DFT results

We ran PET-OMAD-S (machine-learned potential) on InAlSb2 (R3m) (-1% biaxial strain in the (0001) plane) and found that its energy relative to the unstrained cell is 1.804 meV/atom and its mean in-plane stress, positive in tension is -0.926 GPa.

When Ag₃AsS₄ (silver tetrathioarsenate) (No. 31) (+6.75% shear strain between [100] and [010]) is calculated with PET-MAD-S 1.6+D3(BJ) (machine-learned potential), the energy relative to the unstrained cell is 3.260 meV/atom and the shear stress is 0.696 GPa.